Simulation summary

When Ti3O(PO4)3 [P2_1/m] is calculated with r2SCAN+U, the ΔE_f is -2.86 eV/atom. We ran r2SCAN on ordered PbHf0.5Zr0.5O3 [R3] and found that its ΔE_f is -2.74 eV/atom. We ran r2SCAN on Ni2GeP [Pbcm] and found that its ΔE_f is -0.36 eV/atom. When EuAuGa [Pnma] is calculated with r2SCAN, the ΔE_f is -0.77 eV/atom. We ran r2SCAN on FeRhO4 [Cmmm] and found that its ΔE_f is -1.13 eV/atom. When AgCdVO4 [Cmcm] is calculated with r2SCAN, the ΔE_f is -1.76 eV/atom. When Fe13Ga3 [Pm-3m] is calculated with r2SCAN, the ΔE_f is -0.08 eV/atom. When spinel HgAl2S4 is calculated with r2SCAN, the ΔE_f is -0.97 eV/atom.